According to PBEsol, rhombohedral nickel zinc germanide (Ni₃Zn₃Ge) in R3̄m, No. 166 has a bulk modulus of 149 GPa. At the PET-OMat-S (machine-learned potential) level, tetragonal AuZn₂Al intermetallic in I4̄m2, No. 119 shows an elastic constant C11 of 148.2 GPa, an elastic constant C12 of 77.76 GPa, an elastic constant C13 of 79.93 GPa, an elastic constant C33 of 126.3 GPa and an elastic constant C44 of -10.03 GPa. At the PBEsol level, SrCaAg2Ni2Si4 in C222 shows a volume of 17.2 Å³ per atom. At the r2SCAN level, orthorhombic rubidium silver iodide (Rb₃Ag₂I₅) in Immm, No. 71 shows a mean electron effective mass of 0.30 electron masses.